Within r2SCAN meta-GGA, the (103) surface of CaCr2P2 (I4/mmm) (ending in Cr over P) is found to have a workfunction of 3.81 eV.

the (20-1) C16H36Ag2N4O5 surface (No. 5) (terminated by H over H and CH5N) was studied in r2SCAN+rVV10, where its shift of the outer H atoms toward the vacuum, relative to the slab midplane equals 0.14 angstrom.

the (010) C7H9Cl4Hg2NO surface (No. 2) (terminated by H (out of CNH2) over H, C (out of 3 C), half a plane of C, H, H, CH, half a plane of C, 2 C (out of 3 C), H, CNH (out of CNH2) and O) was studied in r2SCAN+rVV10, where its surface energy γ equals 0.19 J/m2.

Within HSE06 hybrid DFT, a pair made of zinc-site lithium and zinc-site magnesium in ZnGaInO4 (No. 10) (alloy with ordered site occupancy) is found to have a binding energy ((Li_Zn–Mg_Zn)^{1+} from Li_Zn^{1+} + Mg_Zn^{0}, energy cost of separating the pair) of 0.11 eV, a binding energy ((Li_Zn–Mg_Zn)^{0} from Li_Zn^{0} + Mg_Zn^{0}, energy cost of separating the pair) of 0.02 eV and a binding energy ((Li_Zn–Mg_Zn)^{1-} from Li_Zn^{1-} + Mg_Zn^{0}, energy cost of separating the pair) of 0.03 eV.

An aluminum-on-lithium antisite defect in AlLiK2P2 (No. 72) was studied in r2SCAN with HSE06 band edges, where its trap level Et − Ev (2+/1+) equals 1.86 eV, its trap depth Ec − Et (2+/1+) equals 0.79 eV, its trap level Et − Ev (1+/0) equals 2.33 eV and its trap depth Ec − Et (1+/0) equals 0.32 eV.

Within r2SCAN with HSE06 band edges, a strontium interstitial in monoclinic Sr2SiO4 (remark: further charges may be stable) is found to have a trap level Et − Ev (2+/1+) of 5.23 eV, a trap depth Ec − Et (2+/1+) of 1.11 eV, a trap level Et − Ev (1+/0) of 5.75 eV and a trap depth Ec − Et (1+/0) of 0.59 eV.

A neutral W vacancy in WCo7 (P-6m2) (W-rich) was studied in r2SCAN meta-GGA, where its E_f equals 0.88 eV.

the (010) InAg2SbS4 surface (No. 31) (terminated by Ag2S2 over Sb, from the bulk band edges) was studied in r2SCAN+rVV10, where its electron affinity (EA) equals 4.48 eV.

A neutral missing phosphorus atom in KTaP4O13 (No. 19) (Wyckoff position 4a at (0.08, 0.39, 0.57), P-rich limit) was studied in r2SCAN meta-GGA, where its E_f equals 10.94 eV.

A sulfur interstitial in chalcopyrite InCuS2 (No. 122) was studied in r2SCAN with HSE06 band edges, where its unpaired-spin count for q = +2 equals 0.00, its unpaired-spin count for q = +1 equals 1 and its unpaired-spin count for q = 0 equals 0.00.

the (10-11) ZnYPO surface (No. 166) (terminated by Zn over P and O, from the bulk band edges) was studied in r2SCAN meta-GGA, where its ionisation energy equals 3.88 eV.

Carbon-site phosphorus in 15R-SiC (No. 160) (Wyckoff site 3a, (x, y, z) = (0, 0, 0.32), atomic chemical potentials minimizing the defect formation energy) was studied in r2SCAN with HSE06 band edges, where its formation energy with the Fermi level at midgap equals 1.36 eV.